Calculated properties

crystal & symmetry & case & theory & remark & result \\
\hline
Cs2TaOCl5 & I4mm, No. 107 & neutral Cl vacancy (site 2 of 2), 36-atom cell & HSE06 & - & theoretical widest band gap in the vicinity of the Fermi level 3.691 eV; total spin magnetic moment of the cell 1 μ_B; maximum spin magnetic moment on a single atom 0.669 μ_B \\
CaCuO2 & P4/mmm & Ir substituting for Cu, 1 in 8 & HSE06 & - & density of states within about 0.4 eV of the Fermi energy 0.004 states/eV per atom; total spin magnetic moment of the cell 2 μ_B; maximum spin magnetic moment on a single atom 0.665 μ_B \\
Cu2SbTe3 & Cc, No. 9 & substitutional Co on the Cu site (site 1 of 2), 1 in 12 & r²SCAN & - & density of states within about 0.4 eV of the Fermi energy 0.457 states/eV per atom \\
CrB-type YSi & - & substitutional Sn on the Si site, 1 in 16 & HSE06 & doubtful: it includes the strain energy of another functional's geometry & substitutional energy 0.53 eV \\
Nb5Ga2Sb & I4/mcm & - & r²SCAN+SOC & - & density of states within about 0.4 eV of the Fermi energy 0.321 states/eV per atom \\
Ba4TeI4 & C2/m, No. 12 & (010)-oriented surface, 7.3 Å film & WC & - & density of states within about 0.2 eV of the Fermi energy 0.625 states/eV per atom \\
Ti2MoAl & P4/mmm & (110) surface, 6.8 Å film & rev-vdW-DF2 & - & electron work function 4.71 eV \\
B4 MgS & - & (11-20)-oriented surface, 14.1 Å film & HSE06 & - & E_surf 0.59 J/m2 \\
MgMn5O8 & I-4m2, No. 119 & substitutional Mo on the Mn site (site 1 of 2), 1 in 10 & r²SCAN & not the ground state & lattice parameter along the a axis 5.918 angstrom; lattice parameter c 9.052 angstrom; average of the 4 shortest interatomic distances from the doping site 1.850 angstrom; volume change per atom 1.882 % \\
HfZr2Ti3N6 & P2/m & neutral C interstitial, 24-atom cell & r²SCAN & - & density of states within about 0.4 eV of the Fermi energy 0.352 states/eV per atom \\
HfTa3C2 & P63/mmc, No. 194 & neutral Ta interstitial, 48-atom cell & r²SCAN+rVV10 & - & density of states within about 0.4 eV of the Fermi energy 0.484 states/eV per atom \\
Ta5Rh4Pt & P4/mmm & - & HISS & - & theoretical bandgap energy 0.00 eV \\